Calculated properties

zinc-blende gallium arsenide [F-43m, cubic], Sb atom occupying a Ga lattice site
functional: r²SCAN with HSE06 band edges
emission bandwidth at 300 K for electron capture by a center of charge +2: 0.26 eV